Calculated properties

LC-ωPBE-D3(BJ)/SMD//B3LYP-D4 predicts that the wet-etch step in which HF in water breaks the Al-F bond of AlF2(H2O)3-F (3 additional explicit H₂O, etchant at 1 mol L⁻¹, path starting with binding of the new group at the metal center) (remark: this method missed its lab check) has a Gibbs energy of the product complex relative to the separated reactants (25 °C) of -1.1 kJ/mol.
r²SCAN+rVV10//rev-vdW-DF2 predicts that CO* → C* + O* on Si-terminated NiSi2(111) with 15.6 Si/nm² preadsorbed (A = 1.15 nm²) (remark: the same calculation in rev-vdW-DF2 missed its lab check on clean surfaces' barriers; the surface itself rearranges; an adsorbed state may be short-lived; the barrier may be too high, as the path starts above the reactants' lowest state) has a reverse activation barrier from the separately adsorbed products of 1.33 eV.
rev-vdW-DF2 predicts that 3-layer InSe in the AbbA-BaaB-AbbA stacking order (stacking listed bottom to top, anions in uppercase) (remark: not checked against measurements; sensitive to the choice of valence shells) has an interlayer binding energy (per interface) of 15.51 meV/Å².
detailed balance with unit sticking on r²SCAN+rVV10//rev-vdW-DF2 gives AlF3 on the (100) surface of rhodium (remark: the same calculation in rev-vdW-DF2 missed its lab check on binding energies) a log10 of the desorption rate constant in s⁻¹ (200 °C) of -2.0, a log10 of the desorption rate constant in s⁻¹ (300 °C) of 1.0 and a log10 of the desorption rate constant in s⁻¹ (400 °C) of 3.1.
RPBE on r²SCAN+rVV10 geometries gives a shorted capacitor of polar (Pca21) Hf0.5Zr0.5O2 (001) between N-ended TiN(111) electrodes (8 cation planes thick, ordered alloy, rock-salt TiN strained to fit the film, abrupt single-domain model, polarization counted from cubic fluorite, with 1/2 O removed for each outermost cation at its top interface, polarized away from the top interface) (remark: the same calculation in HSE06 missed its lab check) an electron barrier (interface that the polarization points away from) of 2.22 eV, an electron barrier (interface that the polarization points toward) of 3.99 eV, a hole barrier (interface that the polarization points away from) of 2.01 eV and a hole barrier (interface that the polarization points toward) of 0.23 eV.
HSE06 hybrid DFT predicts that a C-on-O substitution (C_{O}) in alpha-alumina (N↑ − N↓ equivalent to 1 μB at q = -1 and 0 μB at q = -2, higher-lying local minimum at q = -2) (remark: such values missed their lab check) has a relaxation energy (charge -1, from the geometry of charge -2) of 1.32 eV, a Huang Rhys factor (charge -1, from the geometry of charge -2) of 17, an effective phonon energy (charge -1, along the -1/-2 configuration coordinate) of 69 meV, a relaxation energy (charge -2, from the geometry of charge -1) of 1.31 eV, a Huang Rhys factor (charge -2, from the geometry of charge -1) of 17 and an effective phonon energy (charge -2, along the -1/-2 configuration coordinate) of 69 meV.
r2SCAN meta-GGA gives an extra Ar atom in amorphous Ta4N5 (in one cell, at the highest saddle of the easiest endless path, with nearby atoms Ta 2.41, N 2.42, N 2.46, N 2.46, Ta 2.47, N 2.49, N 2.60, N 2.65, Ta 2.79, Ta 2.85, Ta 2.88, Ta 3.06 Å away, without zero-point energy) (remark: not checked against measurements; a cell of the glass isn't fully settled; the settled glass's own saddles weren't calculated, which makes the barrier unsure; for H in metallic glasses such barriers are mostly above the measured ones; a learned potential made the glass) an activation energy of permeation (per atom, from Ar gas) of 8.50 eV.
RPBE//r²SCAN+rVV10 gives the reaction Zr* + 4 F* + 4 HBr(g) → Zr vacancy + ZrBr4(g) + 4 HF(g) at a top Zr atom (originally bonded to 6 F) on amorphous ZrF4 (cell area 1.39 nm²) (remark: r2SCAN+rVV10 missed its lab check on which materials etch; one site of one small amorphous model) an overall reaction energy per atom removed of 2.27 eV.
r2SCAN meta-GGA gives solute Zn atoms in cubic hafnium carbide [Fm-3m] (chemical-potential range limited by precipitation of the pure elements or by vacancies forming spontaneously, without other compounds as competing phases) (remark: not checked against measurements) an equilibrium activation energy of diffusion as an interstitial, from its most stable site (Hf-rich) of 5.45 eV and an equilibrium activation energy of diffusion as an interstitial, from its most stable site (C-rich) of 4.00 eV.
optB88-vdW//rev-vdW-DF2 gives the reaction Ni(CH2CHCH2)(Cp)* → Ni(CH2CHCH2)* + (Cp)* on Ni/Si-terminated NiSi(111) precovered with 2.6 H per nm² (1.16 nm² cell) (remark: the same calculation in rev-vdW-DF2 missed its lab check on clean surfaces' barriers; the layer rearranges into a higher form than its reference, and a lower one may exist; the barrier may be too high, as the path starts above the reactants' lowest state; DFT didn't follow the whole path) an activation barrier from the adsorbed reactant of 0.59 eV.
ωB97M-V/SMD//B3LYP-D4 with 12 explicit outer waters and a learned potential's vibrations gives the aqueous conversion of [Ba(C2H7O7P2)(H2O)6]⁺ (dodecahedral, singlet, ligand bound by 2 phosphoryl O, protonated at alcohol O and phosphoryl O ×3) to [Ba(C2H7O7P2)(H2O)6]⁺ (square antiprismatic, singlet, ligand bound by 2 phosphoryl O, protonated at alcohol O and phosphoryl O ×3) (ligand, in any protonation state: 1-hydroxyethane-1,1-diphosphonate) (remark: not checked against measurements; unsure by about 10 kJ/mol) a standard Gibbs energy change at 25 °C of 23.0 kJ/mol.
r²SCAN+rVV10 gives the reaction Zr-O + NH3 → Zr-NH2 + H-O of one molecule with one Zr-O bond in a-Zr2Al2O7 (one representative scissile bond (2.02 Å), attacked Zr centre bound to 7 O, leaving-group O bound to 1 Al and 2 Zr at 106° and 121° to the scissile bond) (remark: a learned potential made the glass; other bonds change too; includes a lasting rearrangement of the glass) a zero-point correction to the energy of the molecule beside the bond before it reacts (relative to the free gas and the empty glass) of 0.12 eV.